crystal & symmetry & case & functional & result \\
\hline
Ni2Si & Pnma, no. 62 & vanadium incorporated on the nickel sublattice, the lowest of the inequivalent sites & RPBE on r²SCAN geometries & μ(V) 0.91 μ_B \\
TiTaN2 & I4_1/amd, no. 141 & vanadium incorporated on the tantalum sublattice, an ordered alloy & optB86b-vdW on r²SCAN geometries & μ(V) 0 μ_B \\
Cu & Fm-3m & V on Cu's site, 108-site supercell & r2SCAN & μ(V) 2.05 μ_B \\
Ti3SiC2 & P6_3/mmc, no. 194 & vacancy-mediated vanadium diffusion, on Si's site, paired with a vacancy of Si & PBEsol on r²SCAN geometries & V magnetic moment in the lowest-energy configuration 0 μ_B \\
NiSi & Pnma, no. 62 & interstitial vanadium diffusion, axes b < a < c & RPBE on r²SCAN geometries & m_V at the TS 0.99 μ_B \\